Simulation summary

compound & system & theory & remark & zero-point-corrected log10 of the reverse reaction rate in s⁻¹ at 125 °C & zero-point-corrected log10 of the reverse reaction rate in s⁻¹ at 400 °C \\
\hline
SiO2 on a Si(001) substrate (model #2) & Si dangling bond (backed by three Si, a centre of the Pb family) near the interface, 1.2 Å into the Si from interface 2, total charge 0, reaction: Si-H + NH3 → Si-NH2 + H2 & HSE06 + transition-state theory with a kT/h prefactor & one path at one site in one model; the bonds that change differ from those named; the products have a lower arrangement; not checked against measurements & 5.7 & 8.8 \\
an O vacancy near the interface of SiO2 on relaxed Si0.25Ge0.75(001) & 1.4 Å into the amorphous SiO2 from interface 1, total charge 0, reaction: Si-Si + H2 → Si-H + H-Si & RPBE + transition-state theory with a kT/h prefactor & one path at one site in one model; the products have a lower arrangement; not checked against measurements & -7.8 & 0.9 \\
missing O atom near the interface of a HfO2 film on GaN(0001) & 0.8 Å into the amorphous HfO2 from interface 1, the Ga face, (0001), of GaN against HfO2, total charge +2, reaction: H in the O vacancy + H on a nearby anion → the vacancy + H2 & r²SCAN + transition-state theory with a kT/h prefactor & one path at one site in one model; may include a change elsewhere in the stack; not checked against measurements & 9.7 & 11.3 \\
SiO2 on biaxially strained Si0.75Ge0.25(110) (in-plane lattice constant of Si) & Si dangling bond (backed by three Si, a centre of the Pb family) near the interface, 0.7 Å into the Si0.75Ge0.25 from interface 2, total charge 0, reaction: Si• + H2O → Si-OH + H & RPBE + transition-state theory with a kT/h prefactor & one path at one site in one model; the bonds that change differ from those named; the released atom ends up bonded, not free; the products have a lower arrangement; not checked against measurements & 7.0 & 9.6 \\
near-interface C dangling bond with three Si neighbours in SiO2 on the polar 4H-SiC surfaces & 0.8 Å into the 4H-SiC from interface 2, the C face, (000-1), of 4H-SiC against SiO2, total charge +1, reaction: C-H → bare C + H on a nearby anion & HISS + transition-state theory with a kT/h prefactor & one path at one site in one model; the products have a lower arrangement; the same calculation in HSE06 missed its lab check & 4.5 & 8.2 \\
O vacancy near the interface of HfO2/SiO2 on the Si(110) substrate & 0.5 Å into the amorphous SiO2 from interface 1, the upper (110) face of Si against SiO2, total charge 0, reaction: Si-Si + HF → Si-F + H-Si & RPBE + transition-state theory with a kT/h prefactor & one path at one site in one model; not checked against measurements & -15.4 & -3.6 \\
Ga dangling bond (back-bonds to two As and one O) near Al2O3 on In0.5Ga0.5As(001) with a cation-terminated surface & 0.5 Å into the In0.5Ga0.5As from interface 1, the upper cation-terminated (001) face of In0.5Ga0.5As against Al2O3, total charge 0, reaction: among the atoms of Ga• + NH3, a step that breaks N-H and forms Ga-H and Al-O & LC-ωPBE + transition-state theory with a kT/h prefactor & one path at one site in one model; a more direct path may be much lower; an end point may not be fully relaxed; the path dips below its end; the products have a lower arrangement; not checked against measurements & 7.6 & 10.0 \\
Si• with Ge, O and Si back bonds near the interface of HfO2/SiO2 on Si0.75Ge0.25(001) coherently strained to Si & 0.6 Å into the Si0.75Ge0.25 from interface 1, the upper (001) face of Si0.75Ge0.25 against SiO2, total charge 0, reaction: Si• + H2O → Si-OH + H & r²SCAN + transition-state theory with a kT/h prefactor & one path at one site in one model; the released atom ends up bonded, not free; an end point may not be fully relaxed; the products have a lower arrangement; not checked against measurements & 5.8 & 8.9 \\
near-interface Si dangling bond with Si-Ge, Si-O and Si-Si back bonds in the stack of SiO2 on Si0.5Ge0.5(001) biaxially strained to match Si & 0.7 Å into the Si0.5Ge0.5 from interface 2, total charge 0, reaction: Si-H + H′2 → Si-H′ + HH′ & r²SCAN+rVV10 + transition-state theory with a kT/h prefactor & one path at one site in one model; the products have a lower arrangement; the same calculation in HSE06 missed its lab check & -3.9 & 3.2 \\
near-interfacial V_O in model 2 of an amorphous HfO2/SiO2 bilayer, both layers amorphous & 1.2 Å into the amorphous SiO2 from interface 1, total charge 0, reaction: Si-Si + HF → Si-F + H-Si & HSE06 + transition-state theory with a kT/h prefactor & one path at one site in one model; an end point may not be fully relaxed; may include a change elsewhere in the stack; the products have a lower arrangement; not checked against measurements & -10.7 & -0.8 \\
oxygen vacancy near the a-Hf0.5Zr0.5O2/a-SiO2 interface & 1.2 Å into the amorphous Hf0.5Zr0.5O2 from interface 1, total charge 0, reaction: the O vacancy + H2 → 2 H on its cations & RPBE + transition-state theory with a kT/h prefactor & one path at one site in one model; the H2 is bound to the site; not checked against measurements & -8.2 & 0.6 \\
oxygen vacancy near the a-La2O3/a-SiO2 interface & 1.2 Å into the amorphous SiO2 from interface 1, total charge 0, reaction: Si-Si + HF → Si-F + H-Si & HSE06 + transition-state theory with a kT/h prefactor & one path at one site in one model; may include a change elsewhere in the stack; the products have a lower arrangement; not checked against measurements & -20.8 & -6.8 \\